When W2Ta2S5Te3 (space group P3m1) is calculated with LDA (VWN), the calculated bandgap is 0.00 eV.